Simulation summary

| crystal | system | functional | remark | result |
|---|---|---|---|---|
| hydrogen-terminated silicon (100)-(2×1) with one hydrogen atom at each end of every dimer | band of the Si-H stretch of SiH bonded to three Si (4 modes per cell) at the reacting site after the step Si-H* + MoOCl4 → Si-MoOCl3* + HCl, lateral cell size 1.2 nm² | PBEsol | not checked against measurements; the product may have lower forms | out-of-plane IR intensity per cell 3.7 km/mol |
| an O vacancy near the interface of SiO2 on Si3N4 (model 2) | 1.3 Å into the amorphous SiO2 from interface 1, at a site bonded to 2 Si | TASK | one site in one model; includes a wider rearrangement of the stack; the same calculation in HSE06 missed its lab check | effective correlation energy U (negative for negative-U behavior), charge state -1 0.87 eV |